Ca2CdP2 (No. 36); DD-r2SCANH with spin-orbit coupling; excess of the least direct gap over the band gap by DD-r2SCANH: 0.08 eV